We ran r2SCAN meta-GGA on HfPtAl5 (space group P4/mmm) and found that its average Bader charge of Hf is 0.84 e, its average Bader charge of Pt is -4.45 e and its average Bader charge of Al is 0.72 e.
When lanthanum silver bismuth sulfide (La2AgBiS5) (space group Pnma) is calculated with r2SCAN + spin-orbit coupling, the spin splitting ΔEVB is 0.00 meV, the valence-band spin-splitting coefficient α is 0.00 eV Å, the conduction-band spin splitting is 0.00 meV and the spin-splitting coefficient α for conduction electrons is 0.00 eV Å.
When ClITl (space group I4/mmm) is calculated with r2SCAN+rVV10 shifted to the HSE06 gap, the refractive index in the long-wavelength limit is 2.27, the high-frequency dielectric constant is 5.17, the 589 nm refractive index is 2.48, the long-wavelength birefringence is 0.762, the birefringence at 589 nm is 1.059 and the photon energy hν at the 1 per micron onset of direct absorption is 2.68 eV.
When CdO8P2Pt (space group C2/m) is calculated with HSE06 hybrid DFT, the theoretical E_gap is 3.29 eV.
When Sc5Pd6Ga intermetallic (space group Immm) is calculated with r2SCAN meta-GGA, the (ρλ)_max (worst transport axis) is 15.7 ×10⁻¹⁶ Ω m².
We ran r2SCAN meta-GGA on Th6Mn23-type Fe23Zr6 and found that its bulk modulus B is 147 GPa.
We ran HSE06 hybrid DFT on cesium thallium indium bromide (Cs3TlIn2Br6) (space group C2/m) and found that its theoretical minimum direct band gap is 3.29 eV, its theoretical band gap including spin-orbit coupling is 3.20 eV and its theoretical minimum direct band gap with spin-orbit coupling is 3.21 eV.
When ZrIn5 intermetallic (space group P4/mmm) is calculated with r2SCAN meta-GGA, the Zr 4d contribution to N(EF) in states per eV per Zr atom is 0.94, the In 5s contribution to N(EF) in states per eV per In atom is 0.11 and the In 5p contribution to N(EF) in states per eV per In atom is 0.27.
We ran r2SCAN shifted to the HSE06 gap on thallium palladium fluoride (TlPdF4) (space group C2/c) and found that its refractive index (589 nm, nearly ⊥ bc plane) is 2.28, its refractive index n for 589 nm light polarised at 4° to the c axis is 2.83 and its index of refraction for b-polarized light (589 nm) is 2.94.
We ran HSE06 hybrid DFT on thallium cerium vanadium chloride (TlCeVCl6) (space group P-31c) and found that its theoretical E_gap is 3.75 eV.
When La2Ni3AlSn4 (space group P-4m2) is calculated with r2SCAN meta-GGA, the crystallographic density Dx is 7.54 g/cm³.
We ran r2SCAN meta-GGA on CrFe2Pt intermetallic (space group I4/mmm) and found that its chromium 3d occupation number per atom is 5.0, its occupied Cr 3d band center relative to the Fermi level is -2.51 eV, its iron 3d occupation number per atom is 6.6, its occupied Fe 3d band center relative to the Fermi level is -3.06 eV, its platinum 5d occupation number per atom is 9.0 and its occupied Pt 5d band center relative to the Fermi level is -4.17 eV.
When HfTa2Ga intermetallic (space group Cmcm) is calculated with r2SCAN meta-GGA, the gallium 4p occupation number per atom is 2.6 and the occupied Ga 4p band center relative to the Fermi level is -2.44 eV.
When C18H24Au2Cl2N8P2 (space group P-1) is calculated with r2SCAN+rVV10, the formation energy relative to the convex hull is 250 meV/atom, the E_coh per atom is 4.55 eV per atom, the crystallographic density Dx is 2.40 g/cm³ and the ΔHf (incl. SOC) is -0.076 eV per atom.
We ran r2SCAN meta-GGA on Y2NiAuGa4 (space group Amm2) and found that its Y 4d contribution to N(EF) in states per eV per Y atom is 0.40, its Ni 3d contribution to N(EF) in states per eV per Ni atom is 0.26, its Au 5d contribution to N(EF) in states per eV per Au atom is 0.058, its Ga 4s contribution to N(EF) in states per eV per Ga atom is 0.017 and its Ga 4p contribution to N(EF) in states per eV per Ga atom is 0.14.
We ran r2SCAN meta-GGA on La21Mn8Sn7C12 (space group Fm-3m) and found that its Mn-site μ_spin magnitude (incl. SOC) is 2.18 μB.
When SrZnGa3 (space group I-4m2) is calculated with r2SCAN meta-GGA, the Vzz(Sr) is 2.26 ×10²¹ V/m², the electric field gradient asymmetry η at the strontium nucleus is 0.00, the absolute value of the nuclear quadrupole coupling constant of strontium is 16.7 MHz, the highest NQR transition frequency for Sr is 2.78 MHz, the Vzz(Zn) is -4.29 ×10²¹ V/m² and the electric field gradient asymmetry η at the zinc nucleus is 0.00.
We ran r2SCAN meta-GGA on Hf3Ni2CuAl3 intermetallic (space group P-62m) and found that its ε″ (interband, 0.5 eV) is 20, its ε″ (interband, 0.75 eV) is 46, its ε″ (interband, 1 eV) is 35, its ε″ (interband, 1.25 eV) is 39, its ε″ (interband, 1.5 eV) is 31 and its ε″ (interband, 2 eV) is 29.
We ran r2SCAN meta-GGA on strontium calcium oxide (SrCa4O5) (space group C2/m) and found that its volume is 14.5 Å³ per atom.
We ran r2SCAN+U on Mn7CrO16 (space group P2/m) and found that its formation energy is -1.77 eV per atom.
When Nb2MoSe6 (space group C2/m) is calculated with r2SCAN+rVV10, the modulus of rigidity (G) is 22.9 GPa, the Young's modulus is 58.1 GPa, the Poisson coefficient is 0.27, the crystallographic density Dx is 6.33 g/cm³, the bulk modulus is 36.5 GPa and the universal elastic anisotropy (AU) is 4.4.
We ran r2SCAN+U+rVV10 on Tl2SrVCl6 (space group R-3) and found that its absolute value of the nuclear quadrupole coupling constant of chlorine is 10.2 MHz and its highest NQR transition frequency for Cl is 5.11 MHz.
When Ca4Cl2S3 (space group C2/m) is calculated with r2SCAN+rVV10 shifted to the HSE06 gap, the photon energy hν at the 1 per micron onset of direct absorption is 4.44 eV, the theoretical onset energy in excess of the band gap Eg is 0.40 eV, the photon energy hν at the 10 per micron onset of direct absorption is 4.77 eV, the α_dir(589 nm) is 0.00 per μm and the ideal solar cell efficiency for a 0.5 μm thick absorber with direct absorption only is 0.0 %.
We ran r2SCAN meta-GGA on Ti2W7 intermetallic (space group P-3m1) (remark: metallic, and in good metals electrons carry most of the heat) and found that its carrier thermal conductivity at 300 K according to the Wiedemann–Franz law is 74 W/mK, its bulk modulus divided by modulus of rigidity is 2.92, its speed of sound (longitudinal) is 4.89 km s⁻¹, its shear-wave speed cs is 2.37 km s⁻¹, its average speed of sound is 2.66 km s⁻¹, its Debye temp. is 316 K and its κph,min is 0.85 W/mK.